Computed values

Calculations on an In atom (bonded to 5 O; 3.74 Å from the defect) at interstitial H (charge -1; as a hydroxyl; nearest metals Ga at 2.4 Å, Ga at 2.5 Å, Zn at 2.5 Å, Zn at 2.7 Å and In at 2.9 Å) in underdense amorphous InGaZnO4 of density 5.53 g/cm³ with LAK on r2SCAN geometries (remark: such values missed their lab check, which had only other elements; a learned potential made the glass; metals trap two of the electrons, and in HSE06 such forms are almost never as stable as charge +1; includes a lasting rearrangement of the glass) yield a nuclear quadrupole interaction constant C_Q(¹¹⁵In) of -162 MHz.